amorphous In-Ga-Zn oxide (In:Ga:Zn = 3:2:1), In atom (bonded to 6 O; to 5 O without the defect; 3.08 Å from the defect) at interstitial H (charge -1; as a hydroxyl; nearest metals Zn at 2.2 Å, Zn at 2.4 Å, Zn at 2.5 Å, In at 3.0 Å and In at 3.1 Å) by HSE06 on r2SCAN geometries (remark: such values missed their lab check, which had only other elements; a learned potential made the glass; the structure isn't a minimum in HSE06; it may ionize in a larger cell; metals trap two of the electrons, and in HSE06 such forms are almost never as stable as charge +1; the sign means little, as η is near 1) → indium-115 quadrupolar coupling C_Q 150 MHz
CH₃CH₂OH* → CH₃CHOH* + H* on Ru(0001) precovered with 1.3 hfac nm⁻², 1.59 nm² cell, hfac: hexafluoroacetylacetonate by optB88-vdW//rev-vdW-DF2 (remark: not checked against measurements) → Δ_rE for separately adsorbed species 0.19 eV